According to DFT-HSE06, a Ga atom occupying a Zr lattice site in Zr₃O (space group #167) (1 out of 24) (remark: doubtful: it includes the strain energy of another functional's geometry) has a substitution energy of 0.79 eV.